| Compound | Symmetry | Theory | Remark | Highest phonon wavenumber at q = 0 (without LO–TO splitting) [cm^-1] |
|---|---|---|---|---|
| Al₄CoMgO₈ | #216 | hybrid DFT (HSE06) | without LO-TO splitting | 785 |
| Au₃TeSe₃Br | #160 | PET-OMat-S (machine-learned potential) | without LO-TO splitting | 220 |